First-principles data

At the HSE06 level, CsK2NaAu2As2 (space group Pm) shows a crystal density of 5.242 g/cm3, an average nearest-neighbor distance of 2.929 angstrom, a lattice parameter a of 6.306 angstrom, a lattice parameter b of 6.166 angstrom, a lattice parameter c of 6.564 angstrom and a conventional-cell β of 105.1 deg.
At the r2SCAN level, CuAg3 (space group P6_3/mmc) shows a crystal density of 10.07 g/cm3, an average nearest-neighbor distance of 2.790 angstrom, a lattice parameter a of 5.669 angstrom, a lattice parameter c of 4.590 angstrom, a mean interatomic distance between silver and its 12 nearest neighbouring atoms of 2.829 angstrom and a mean interatomic distance between copper and its 12 nearest neighbouring atoms of 2.818 angstrom.